First-principles data

CuGaSSe (space group P3m1); PBE+D3(BJ); density of states N(E) averaged over approximately E_F ± 0.4 eV: 0.263 states/eV per atom
beta-Ge3N4 (space group P63/m), (0001) surface, 7.8 Å film; DFT-HSE06; theoretical minimum vertical band gap: 1.802 eV